GeF4 [C2/c] | PBEsol+D3(BJ) | calculated energy band gap: 5.83 eV
H4Si [C2/c], under 2 GPa | r2SCAN+D3(BJ) | volume: 9.8 Å³/atom
Cd3MgSe5Sn [R3m] | PET-OMat-S (machine-learned potential) | lowest ω_opt(Γ) (< 0 if imaginary): 27.68 1/cm
Au5CdP [P4/mmm] | PBEsol+D3(BJ) | volume: 17.2 Å³/atom
CaMnMoP2 [I-4m2] | GGA-PBEsol | crystal density: 5.229 g/cm3 | average nearest-neighbour interatomic distance: 2.507 Å | lattice parameter a: 3.942 Å | unit-cell edge length c: 10.34 Å | ⟨dNN⟩ (Mo site, 4-fold coordination): 2.368 Å
In4MnPd5 [P4/mmm] | HSE06 (remark: not the ground state) | electronic DOS in a window of about ±0.2 eV centered on the Fermi energy: 0.310 states/eV per atom | spin polarization P close to the Fermi level: -7.56 % | largest atomic spin magnetic moment: 4.519 Bohr magnetons
TlNiAlF6 [P312], +2.4% biaxial strain in the (0001) plane | RS-DDH | largest atomic spin magnetic moment: 1.825 Bohr magnetons
Cu3O4Sr [Pm-3n] | SevenNet-l3i5 (machine-learned potential) | heat of formation: -1.11 eV per atom
InAlS2 [R-3m] | optB88-vdW | lowest ω_opt(Γ) (< 0 if imaginary): 33.76 1/cm
Ni5Pt3 [I-4m2] | BEEF-vdW | heat of formation: -0.07 eV per atom
Pb4HgSeTe4 [I4/mmm] | SCAN+rVV10 | heat of formation: -0.30 eV per atom
As2O7Sn [P63/m] | DD-r2SCANH | calculated energy band gap: 6.56 eV
Bi2Ge2Te5 [Cm], (100) in-plane biaxial strain of -0.8% | HSE06 | distance from bismuth to the furthest atom in its first coordination sphere: 3.461 Å | strain perpendicular to the (100) plane: 0.389 %
Ba4Pd4Li3AuZn4 [R3m] | PET-OMat-S (machine-learned potential) | second-order elastic constant C44: 9.38 GPa | VRH Poisson's ratio: 0.334 | polycrystalline longitudinal sound velocity: 3.053 km/s | S-wave velocity of the polycrystalline material: 1.526 km/s | Debye temperature derived from elastic moduli: 173.8 K
NaMnPO5 [P-1] | evGW@r2SCAN | calculated energy band gap: 3.39 eV
Li2PbF6 [P-31m] | HSE06 | calculated Eg^dir: 5.286 eV
C2CdTlZr4 [P-6m2] | GGA-PBEsol | reflectance at 589 nm: 49.74 % | index of refraction at 589 nm: 3.142 | absorption index k at 589 nm: 2.802 | index of refraction at 193 nm: 1.662 | absorption index k at 193 nm: 2.291
AlN5Sc3Y [Imm2] | BEEF-vdW | volume: 11.7 Å³/atom
AlNiRu6 [P4/mmm] | MACE-MPA-0 (machine-learned potential) | heat of formation: 0.00 eV per atom
C4H10N4O2 [P21/c] | rVV10 | calculated Eg^dir: 4.174 eV
TiIr [P4/mmm] | vdW-DF-cx | electronic DOS in a window of about ±0.2 eV centered on the Fermi energy: 0.978 states/eV per atom | ⟨vF⟩: 4.260 10⁵ m/s
PbTaNbV2O11 [R3m], +1% biaxial strain in the (0001) plane | r²SCAN | mh* (harmonic average over directions): 2.110 m₀ | strain energy per atom: 1.701 meV per atom | half-trace of the in-plane stress tensor (compression negative): 2.032 GPa
Al7Sb5As2 [R3m] | TPSSh | calculated Eg^dir: 1.228 eV
C5FeO5 [C2/c], under 4 GPa | HSE06+D3 | calculated energy band gap: 4.71 eV